{"compound": "LaYZn2As2O2", "space_group": "P4mm", "system": "1 + 1 superlattice", "method": "DD-r2SCANH", "threshold energy for strong absorption (10 per micrometer) [eV]": 3.115, "optical reflectance for 589 nm light [%]": 27.86, "refractive index n (λ = 589 nm)": 3.235, "589 nm extinction coefficient": 0.036, "refractive index n (λ = 193 nm)": 1.392, "193 nm extinction coefficient": 2.105}